Task: estimate the LDA result for rhombohedral graphite (C) in R-3m.
Answer: total energy with respect to the diamond structure 7.25 meV atom⁻¹